At the r²SCAN level, Ni5In3 (Cmmm) shows a worst-axis resistivity scaling figure of merit ρ0 × λ of 15.2 ×10⁻¹⁶ Ω m² and a spin polarization of the current of 18 %.

At the r²SCAN+U level, In2CrF4 (I4/mmm) shows a T_lum (film thickness 10 nm) of 92 %, a hyperbolic bandwidth of 0.00 eV and an average interband ε₂ between 800 and 2500 nm of 1.2.

At the r²SCAN level, HoPt2Si (Pnma) shows an average interband ε₂ between 800 and 2500 nm of 24.

According to r²SCAN+U, Fr2UBr6 (Fm-3m) has a principal component of the electric field gradient at the francium site of 0.31 ×10²¹ V/m², an asymmetry parameter of the electric field gradient at Fr of 0.00, a principal component of the electric field gradient at the bromine site of 6.04 ×10²¹ V/m², an asymmetry parameter of the electric field gradient at Br of 0.04, a magnitude of e²qQ/h at the Br site of 45.1 MHz and a position of the highest-frequency peak in the bromine NQR spectrum of 22.6 MHz.

At the r²SCAN level, Sr2RhSnO6 (P21/c) shows a Rh–O nearest-neighbor distance of 1.99 Å, a Sn–O nearest-neighbor distance of 2.04 Å and a Sr–O nearest-neighbor distance of 2.50 Å.

According to r²SCAN+U+rVV10, Cu(H3PO4)2(H2PO4)2 (P-1) has an energy above the hull (EAH) of 0.0 meV atom⁻¹ and a theoretical density of 2.65 g/cc.

According to r²SCAN, Cs3GaGe2O7 (C2/c) has a conduction-band effective mass of 0.44 mₑ.

At the r²SCAN+rVV10 level, BiGe2Te4 (Cmcm) shows a volume-specific absorption cross-section σ_abs/V of a small sphere in H₂O (400–700 nm) of 11 μm²/μm³ and a volume-specific absorption cross-section σ_abs/V of a small sphere in H₂O (700–1350 nm) of 2.7 μm²/μm³.

According to r²SCAN+rVV10, Tl3Mn2ZrSe6 (C2/m) has an average QTAIM charge of Tl of 0.55 e, an average QTAIM charge of Mn of 1.19 e, an average QTAIM charge of Zr of 2.05 e and an average QTAIM charge of Se of -1.01 e.

At the r²SCAN level, Mg8Bi (I4/mmm) shows an electronic density of states at the Fermi level N(EF) of 0.39 per eV per atom.

At the r²SCAN level, ScCrPoO6 (P-31c) shows a magnitude of the spin contribution to the chromium magnetic moment in the presence of SOC of 2.03 μ_B.

At the r²SCAN+U level, RaLaNiRuO6 (I-4) shows a Ru 4d electron count per atom (filled states) of 5.6, a ruthenium 4d band centre (filled states only, valence band top at zero) of -4.07 eV, an O 2p electron count per atom (filled states) of 5.0 and an oxygen 2p band centre (filled states only, valence band top at zero) of -2.77 eV.

At the r²SCAN level, MgNi5Ga2 (I4/mmm) shows a reflectance at a wavelength of 450 nm of 47 %, a reflectance at a wavelength of 550 nm of 54 %, a reflectance at a wavelength of 633 nm of 57 % and a reflectance at a wavelength of 650 nm of 58 %.

At the r²SCAN level, L12 Pt3In (Pm-3m) shows a Drude plasma energy ħΩ_p of 4.90 eV, an rms band velocity at the Fermi level of 4.34 ×10⁵ m/s and an interconnect figure of merit ρλ of 9.76 ×10⁻¹⁶ Ω m².

At the r²SCAN+U level, V(OH)F (P2_12_12_1) shows a principal component of the electric field gradient at the fluorine site of -4.37 ×10²¹ V/m² and an asymmetry parameter of the electric field gradient at F of 0.84.

At the r²SCAN+rVV10 level, Rh2SbTe2 (P6_3/mmc) shows a volume-specific absorption cross-section σ_abs/V of a small sphere in H₂O (400–700 nm) of 18 μm²/μm³ and a volume-specific absorption cross-section σ_abs/V of a small sphere in H₂O (700–1350 nm) of 4.9 μm²/μm³.